Calculated properties

[SOGGA11] In7GaP8 (Fmm2): calculated widest gap near the Fermi level = 0.550 eV, calculated gap between filled and empty levels = 0.550 eV